Calculated properties

compound, space group, case, method, net spin on all the In atoms [electrons], net spin on all the P atoms [electrons]
zincblende indium monophosphide, F-43m, "In antisite on the P site, spin-3/2 center with charge +1 and near-Td symmetry", PBEsol on HSE06 geometries, 1.83, 1.17